Calculated properties

crystal, space group, system, method, remark, result
h-BN, P63/mmc, "complex formed by boron on the nitrogen site and nitrogen-site oxygen, at the measured lattice, charge 0, spin 1/2, about C1 symmetry, nucleus: B with 2 N at 1.45 Å and 1 B at 1.58 Å, 1.58 Å from the atom with the most spin", r²SCAN on HSE06 geometries, -, C_Q(¹¹B) 4.48 MHz; spin density integrated over the atom's Voronoi cell 0.069 electrons
the reaction SiI3CH3* → SiI2CH3* + I* on Si/Ti-terminated C54-TiSi2(131) (axes a < b < c), -, -, RPBE//rev-vdW-DF2, it probably has a faster way to split; further bonds break past the saddle, TS energy vs. gas-phase reactant -0.89 eV
Zn2SnO4 (P4122) containing 7.7×10²⁰ cm⁻³ substitutional Si on Zn sites (3.12% site fraction), -, "periodically repeated neutral dopants, site with 4 O neighbors and point symmetry 2, r2SCAN lattice constants of the pristine host, no SOC", TASK on r²SCAN geometries, "the same calculation in HSE06 missed its lab check; another form is close in energy, and other methods may prefer it", E_F relative to the VB edge 4.026 eV; blue shift of the absorption edge 1.130 eV; electron conductivity effective mass 0.492 mₑ; intraband plasma frequency 2.08 eV
"SrO-terminated (001) face of tetragonal SrTiO3, bare to begin with, after each of 0.8 O per nm² is replaced by 2 Cl", -, surface area of 1.21 nm² per cell, HSE06//r²SCAN+rVV10, -, "E_HOMO of the slab's top half (vs. vacuum level) -6.32 eV; lowest unoccupied eigenvalue of the upper half of the slab, aligned to the vacuum level -2.70 eV"
reaction RhCp(CO)2* → RhCp(CO)* + CO* on Rh(211) precovered with 7.9 O per nm², -, in-plane cell area 1.78 nm², harmonic transition-state theory on optB88-vdW//rev-vdW-DF2, "the same calculation in rev-vdW-DF2 missed its lab check on clean surfaces' barriers; the barrier may be too high, as the path starts above the reactants' lowest state; the layer rearranges into a higher form than its reference, and a lower one may exist; may be too fast, as any rise to the separated fragments isn't counted", decadic logarithm of the reactive sticking coefficient at 300 °C in the absence of blocking by the layer 0.0
bilayer of BiTeI (Te-Bi-I from the bottom) on BiTeI (I-Bi-Te from the bottom) sliding from AcB CaB to AcB AbC stacking, -, "sites labeled bottom to top, uppercase for anions and lowercase for cations", rev-vdW-DF2, not checked against measurements, in-plane lattice constant held at the single-layer value 4.354 Å; change in the potential step ΔV = V(vacuum above) − V(vacuum below) 100.8 mV; switchable 2D polarization (half the absolute change in out-of-plane dipole moment per unit area) 0.446 pC/m; 2D elastic stiffness constant C11 of the monolayer 28.5 N/m; 2D elastic stiffness constant C12 of the monolayer 8.0 N/m
reaction MoH2Cp2* → MoH2(Cp)* + (Cp)* on Mo(321) precovered with 6.6 CO per nm², -, in-plane cell area 1.67 nm², optB88-vdW//rev-vdW-DF2, "the same calculation in rev-vdW-DF2 missed its lab check on clean surfaces' barriers; the barrier may be too high, as the path starts above the reactants' lowest state", "TS energy vs. gas-phase reactant -2.97 eV; transition-state energy relative to that on the clean surface, both referenced to the gas phase 1.37 eV"
α-Al2O3, R-3c, "aluminum-site lead, charge 0, spin 1/2, about C3 symmetry, nucleus: Al with 6 O at 1.83 to 2.01 Å, 3.37 Å from the atom with the most spin, mean of 3 alike", HSE, -, ²⁷Al nuclear quadrupole coupling constant (NQCC) -6.17 MHz; EFG asymmetry parameter η 0.28; spin density integrated over the atom's Voronoi cell 0.000 electrons
amorphous In-Ga-O with In:Ga = 1:5, -, "O atom (bonded to 3 Ga; 2.75 Å from the defect) at an O vacancy (charge +2; the missing O was bonded to 3 Ga; nearest metals Ga at 2.1 Å, Ga at 2.5 Å, Ga at 2.8 Å, Ga at 3.1 Å and Ga at 3.2 Å)", HSE06 on r²SCAN geometries, such values missed their lab check; a learned potential made the glass, nuclear quadrupole coupling constant C_Q of ¹⁷O 5.90 MHz
bilayer of BiTeBr (Te-Bi-Br from the bottom) on BiTeBr (Br-Bi-Te from the bottom) with its upper layer shifted 5/12 of the cell's long diagonal from AcB BcA stacking, -, "sites lettered from the bottom, anions in capitals, AcB CaB is at 1/3", r²SCAN+rVV10, not checked against measurements, "energy relative to AcB CaB stacking 13.02 meV per unit cell; vdW gap d_vdW (atomic plane to atomic plane) 3.369 Å; out-of-plane potential difference (top minus bottom, in vacuum) -20.2 mV"
GdScO3 with the perovskite structure, -, "epitaxial (111) film, -2% in-plane biaxial strain, P21/c symmetry", r²SCAN+rVV10, not checked against measurements, mean Gd–X distance (X = bonded atom) 2.355 Å; shortest nearest-neighbour bond length at Gd sites 2.237 Å; effective coordination number of Gd 6.1; maximum gadolinium offset with respect to its site in the ideal structure 0.36 Å; mean Sc–X distance (X = bonded atom) 2.083 Å; shortest nearest-neighbour bond length at Sc sites 2.068 Å
a shorted capacitor of polar (Pca21) Hf0.5Zr0.5O2 (001) between Mo(110) electrodes, -, "8 cation planes thick, ordered alloy, bcc Mo strained to fit the film, abrupt single-domain model, polarization counted from cubic fluorite, with Ta in place of the metal of the electrode's first plane at its top interface, polarized away from the top interface", r²SCAN+rVV10, not checked against measurements, P_z(mid-film structure) − P_z(cubic fluorite) at zero field 55.8 μC/cm2; electric flux density at the center of the film 56.3 μC/cm2; relative change in out-of-plane lattice spacing from bulk to film center at the same in-plane lattice -0.1 %; mean out-of-plane polar cation–anion displacement δ_z in the bulk crystal 0.29 Å